First-principles data

crystal & case & functional & remark & result \\
\hline
gaseous ZnEt(vinyl) & name: ethyl(vinyl)zinc & G0W0@ωB97X-D3(BJ)//ωB97X-D3(BJ) & not checked against measurements & binding energy of occupied level 14, counted from the highest, with levels of like energy grouped 23.6 eV; binding energy of occupied level 15, counted from the highest, with levels of like energy grouped 23.7 eV \\
gaseous ZnCl(hfac) & name: chloro(hexafluoroacetylacetonato)zinc & G0W0@ωB97X-D3(BJ)//ωB97X-D3(BJ) & not checked against measurements & binding energy of occupied level 14, counted from the highest, with levels of like energy grouped 17.1 eV; binding energy of occupied level 15, counted from the highest, with levels of like energy grouped 17.2 eV; binding energy of occupied level 16, counted from the highest, with levels of like energy grouped 17.4 eV; binding energy of occupied level 17, counted from the highest, with levels of like energy grouped 17.4 eV; binding energy of occupied level 18, counted from the highest, with levels of like energy grouped 17.6 eV; binding energy of occupied level 19, counted from the highest, with levels of like energy grouped 18.2 eV \\
gaseous InBr3(C2H4) & name: tribromo(ethylene)indium & G0W0@ωB97X-D3(BJ)//ωB97X-D3(BJ) & not checked against measurements & binding energy of occupied level 14, counted from the highest, with levels of like energy grouped 25.8 eV; binding energy of occupied level 15, counted from the highest, with levels of like energy grouped 26.4 eV \\